{"compound": "cubic Laves phase Al2Ce", "experiment": "ordered moment = 0.89 μB (for Ce, maximum value in modulated-moment structure)", "method": "r2SCANh", "spin moment of cerium [Bohr magnetons]": 1.11}